Computed values

reaction Ru(tmm)(CO)3* → Ru(CH2C(CH)CH2)(CO)3* + H* on Ru(10-11), tmm: trimethylenemethane
functional: harmonic transition-state theory on rev-vdW-DF2
remark: this method missed its lab check on barriers
log10 of the rate constant of the forward reaction in s⁻¹ at 200 °C: 8.8
log10 of the rate constant of the forward reaction in s⁻¹ at 300 °C: 9.6
log10 of the rate constant of the forward reaction in s⁻¹ at 400 °C: 10.1
log10 of the reverse reaction rate per site in s⁻¹ at unit coverages and 300 °C: 1.6
log10 γ at 300 °C, γ = reaction probability per gas-surface collision: 0.0

alpha-cristobalite SiO$_2$ (101) (fluorine coverage: 4.9 atoms/nm²), recoil ejection of F from the surface, kick 25° from the outward normal at a random open azimuth to the F atom, which has 1 F-Si bond to the surface and is outermost, 1.63 nm² cell at 0 K, one trajectory after a recoil of 8.116 eV
functional: r2SCAN molecular dynamics
F kinetic energy perpendicular to the surface at 7.41 fs: 4.44 eV
F kinetic energy perpendicular to the surface at 15.56 fs: 2.50 eV
F kinetic energy perpendicular to the surface at 26.57 fs: 1.34 eV
F kinetic energy perpendicular to the surface at 43.82 fs: 0.79 eV
F kinetic energy perpendicular to the surface at 61.56 fs: 0.58 eV